Formula  Space group  Functional  Largest atomic moment [μB]  Magnetisation [T]  Size of the spin polarisation at Fermi level [%]
NbTi₃  Cmcm, #63  r2SCAN meta-GGA  0.87  0.00  0.0